ordered Ga₀.₇₅Al₀.₂₅N (P-43m, #215); DFT-HSE06; magnetic moment 0.00 μB per atom
Ba₃Cr₂O₈ (C2/c, #15); r²SCAN+U (remark: the magnetic order is undecided); magnetic moment 0.00 μB per atom
LuBiAlTe3 (P-3m1); r²SCAN+D4; magnetic moment 0.00 μB per atom
LiS₂V (C2/m, #12); DFT-r2SCAN; magnetic moment 0.00 μB per atom
ordered CdSn₀.₅Si₀.₅P₂ (I-4, #82); r²SCANh; magnetic moment 0.00 μB per atom
O₅PdSr₂Ti (Cmcm, #63); DFT-r2SCAN; magnetic moment 0.00 μB per atom
Ni2RhIr2 (Cmcm); r²SCAN+rVV10; magnetic moment 0.00 μB per atom
MnO₆Rb₆Tl (P2₁, #4); r²SCAN+U (remark: the magnetic order is undecided); magnetic moment 0.00 μB per atom
C₂₉H₄ (P-1, #2); r²SCAN+rVV10; magnetic moment 0.00 μB per atom
AlKSn₅ (P1, #1); r²SCAN+rVV10; magnetic moment 0.00 μB per atom
MnFeCo2 (Fm-3m); DFT-r2SCAN; magnetic moment 2.27 μB per atom
GeSb₄Se₄ (P-3m1, #164); rev-vdW-DF2; magnetic moment 0.00 μB per atom
F₆H₈N₂Si (I4/m, #87); rev-vdW-DF2; magnetic moment 0.00 μB per atom
BeCN₂ (I-4m2, #119); r²SCANh; magnetic moment 0.00 μB per atom
OSSrZn (P6₃mc, #186); DFT-r2SCAN; magnetic moment 0.00 μB per atom
Cs3KNa2Y2(O2)F10 (C2/c); r²SCAN+rVV10; magnetic moment 0.00 μB per atom
ordered Cd₀.₂₅Zn₀.₇₅S (P-43m, #215); DFT-r2SCAN; magnetic moment 0.00 μB per atom
sulvanite-type Cu₃TaTe₄; DFT-HSE06; magnetic moment 0.00 μB per atom
ordered Hf₀.₅Ti₀.₅O₂ (P-1, #2); r²SCANh; magnetic moment 0.00 μB per atom
Ta2CoNi4 (C2/m); DFT-PBEsol; magnetic moment 0.00 μB per atom
La₅Li₃Nb₂O₂₆Ti₆ (P2, #3); DFT-r2SCAN; magnetic moment 0.00 μB per atom
LaN₂Ti (Pmmn, #59); DFT-r2SCAN; magnetic moment 0.00 μB per atom
La3Cu2GaO9 (P-3c1); r²SCAN+U; magnetic moment 0.00 μB per atom
Sc7Al (P-6m2); DFT-r2SCAN; magnetic moment 0.38 μB per atom